Computed values

We ran r2SCAN+D3(BJ) on Sc₄Se₃SCl₄ (space group Fmm2) (+2% biaxial strain in the (001) plane) and found that its unit cell dimension a is 7.591 angstrom, its b-axis lattice constant is 10.78 angstrom, its lattice parameter c is 14.60 angstrom, its density ρ is 3.283 g/cm3, its mean nearest-neighbour (NN) spacing is 2.567 angstrom and its d_min(S–first shell) is 2.593 angstrom.